Simulation summary

formula & case & functional & remark & initial-state Ga 1s binding energy relative to the average for gallium in the defect-free film [eV] & initial-state Ga 1s core-level binding energy shift relative to the same atom in the defect-free structure [eV] \\
\hline
amorphous In-Ga-O with In:Ga = 1:2 & Ga atom (bonded to 4 O; to 5 O without the defect; 2.40 Å from the defect) at an O vacancy (charge +2; the missing O was bonded to 2 In and 2 Ga; nearest metals Ga at 2.3 Å, In at 2.4 Å, Ga at 2.4 Å, In at 2.4 Å and Ga at 3.3 Å) & r2SCAN & not checked against measurements; a learned potential made the glass; without the cell's charged background, about 0.2 eV higher per unit of positive charge; with the core hole its sign may differ & -0.17 & 0.05 \\